BEEF-vdW predicts that LaPdZnGe2 (space group I-4m2) (-2% biaxial strain in the (110) plane) has a calculated band-gap energy of 0.00 eV.

PET-OMat-S (machine-learned potential) gives ZrHf3C4 (space group No. 47) an E_form of -0.98 eV per atom.

SCAN+rVV10 predicts that TiAs2O6H2 (space group No. 147) has a hole effective mass mh* harmonically averaged over directions of 1.039 mₑ.

PET-OMAD-S (machine-learned potential) predicts that Ga2PBi (space group I-42d) has a volume of 25.0 Å3/atom.

r2SCAN+D3(BJ) predicts that zirconium disulphide (ZrS2) (space group No. 186) (-4.5% equibiaxial strain in (0001), other strain components zero) has an E(ε) − E(0) of 55.16 meV per atom and an average in-plane stress (σxx + σyy)/2 (tensile > 0) of -9.258 GPa.

PET-OMat-S (machine-learned potential) gives NiMoO3 (space group No. 148) (-1% (0001) biaxial strain) (remark: doubtful: it relaxed to a cell whose proportions differ from the given one's by over 8%) a lowest Γ-point phonon frequency excluding acoustic modes (imaginary reported as negative) of 137.2 cm^-1.

HSE06 hybrid DFT predicts that In2MnMgF6 (space group No. 225) has a lowest Γ-point phonon frequency excluding acoustic modes (imaginary reported as negative) of 28.75 cm^-1.

PET-OMat-S (machine-learned potential) gives In3GaAs3P (space group No. 160) an average lattice thermal conductivity at room temperature of 11.85 W/m·K, a κ_lat ⊥ c at room temperature of 12.33 W/m·K and a κl,avg (300 K, no isotope scattering) of 11.88 W/m·K.

PET-OMAD-S (machine-learned potential) gives Ag2AlGaSSe3 (space group No. 1) a bulk elastic modulus of 53 GPa.

DFT (PBEsol) predicts that Cd4Zn3S6Se (space group No. 160) has a bulk elastic modulus of 64 GPa.

PBE0-1/3 predicts that Ta3NbNi4Ga4 (space group No. 215) (remark: doubtful: it includes the strain energy of another functional's geometry) has a ΔH_mix relative to TaNiGa (F-43m) and NbNiGa (F-43m) of -0.235 meV per atom.

r2SCAN+D3(BJ) gives ZrTiTe4 (space group No. 10) (-3% [001] uniaxial strain) (remark: without LO-TO splitting) a highest phonon wavenumber at q = 0 (without LO–TO splitting) of 250 cm^-1.

DFT-LDA gives SrBeSbH (space group No. 156) a bulk elastic modulus of 58 GPa.

DFT (PBEsol) predicts that Ge2SnN4 (space group No. 160) has an elastic Debye temperature θD of 633.4 K.

MACE-MPA-0 (machine-learned potential) predicts that Sc3ZnAl2 (space group No. 123) (+1.5% (110) biaxial strain) (remark: without LO-TO splitting) has a highest phonon wavenumber at q = 0 (without LO–TO splitting) of 268 cm^-1.

WC predicts that YSc2Cu3O6 (space group No. 12) (remark: doubtful: it includes the strain energy of another functional's geometry) has a ΔH_mix relative to ScCuO2 (R-3m) and YCuO2 (R-3m) of 10.91 meV per atom.